First-principles data

formula & symmetry & case & theory & remark & theoretical tensile strength, taken at the first true-stress peak [GPa] & ε_eng at peak tensile stress [%] & change in ideal tensile strength relative to the pure host [%] \\
\hline
aluminum nitride (AlN) & P63mc, #186 & ordered substitutional alloy with B occupying 1/2 of the Al sites, wurtzite structure, neutral AlBN2 cell of symmetry P3m1, B fills whole (0001) planes, in tension along [0001], other stresses relaxed & r²SCAN & not checked against measurements; earlier instabilities weren't tested & 57.1 & 15 & 33.6 \\